Calculated properties

Calculations on a (311)-oriented cubic CrIr3 surface (space group #221) (t_film = 5.7 Å) with PBEsol yield a calculated band gap of 0.0 eV.
Calculations on BaSr5TiO8 (space group Immm) (far pair) with HSE06 yield a calculated widest gap near the Fermi level of 4.217 eV, a calculated gap between filled and empty levels of 4.217 eV and an interaction energy of the pair (negative for attraction) of -0.054 eV.